[HSE06 with spin–orbit coupling] monoclinic ordered AuTe0.5S0.5 (Cm), conduction-band electrons: thermoelectric power at 600 K and a carrier density of 1e+18 cm⁻³ = -28 μV K⁻¹, thermoelectric power at 600 K and a carrier density of 1e+19 cm⁻³ = -38 μV K⁻¹, thermoelectric power at 600 K and a carrier density of 1e+20 cm⁻³ = -94 μV K⁻¹, thermoelectric power at 600 K and a carrier density of 1e+21 cm⁻³ = -38 μV K⁻¹